Crystal & Space group & Functional & Small-sphere absorption in water over the 400–700 nm range [μm²/μm³] & Small-sphere absorption in water over the 700–1350 nm range [μm²/μm³] \\
\hline
Sc2NbC2 & No. 15 & r²SCAN & 16 & 8.4 \\
Mg2MnNbN4 & No. 10 & r²SCAN & 8.6 & 5.1 \\
Sr3Cu2Si4 & No. 12 & r²SCAN & 15 & 8.0 \\
Ta2BeP & No. 11 & r²SCAN & 14 & 5.6 \\
CaCo2B2 & Fddd & r²SCAN & 19 & 4.8 \\
La3Sb2Se & P-3m1 & r2SCAN+rVV10 & 11 & 7.3 \\
IrPd2Pt & P4mm & r²SCAN & 9.9 & 1.8 \\
Pd6Au5S & Immm & r²SCAN & 18 & 4.4 \\
LaNi5Sn2 & No. 71 & r²SCAN & 21 & 5.3 \\
Sr2Mg17 & No. 166 & r²SCAN & 9.8 & 2.5 \\
Ca4PdAg3 & No. 123 & r²SCAN & 47 & 5.3 \\
YV2Ge2 & No. 139 & r²SCAN & 15 & 4.2 \\
BaMg5 & No. 191 & r²SCAN & 17 & 4.1 \\
NaCl-type cerium phosphide & - & r2SCAN+rVV10 & 11 & 4.0 \\
Li8BaAg4 & No. 139 & r²SCAN & 49 & 2.7 \\
Ag6InBi & No. 25 & r²SCAN & 16 & 3.4 \\
MgRuGe4 & I4/mcm & r²SCAN & 9.7 & 2.2 \\
potarite (PdHg) & P4/mmm & r²SCAN & 22 & 6.4 \\
Zr2Ru & No. 63 & r²SCAN & 11 & 3.7 \\
CaAuIn & No. 189 & r²SCAN & 23 & 5.3 \\
ScPd6Sn & P4/mmm & r²SCAN & 12 & 3.2 \\
CuAl & P-6m2 & r²SCAN & 8.8 & 2.9 \\
Y2Pd2Pt4Si & I4/mmm & r²SCAN & 17 & 6.0 \\
Sr2In17 & No. 166 & r²SCAN & 9.0 & 1.8 \\
LaY2Mg6 & P6/mmm & r²SCAN & 20 & 5.4 \\
VCrNiIr & No. 47 & r²SCAN & 7.6 & 3.4 \\
Hf4In2CP & No. 164 & r²SCAN & 14 & 4.6 \\
Cu2HfGa & Fm-3m & r²SCAN & 13 & 8.2 \\
Ag2Au3In2 & No. 12 & r²SCAN & 15 & 2.3 \\
Ca3Cd2In & No. 65 & r²SCAN & 28 & 8.6 \\
La4AsPTe2 & P2/m & r2SCAN+rVV10 & 7.6 & 17 \\
Ti2Ni3Al & No. 123 & r²SCAN & 12 & 9.3 \\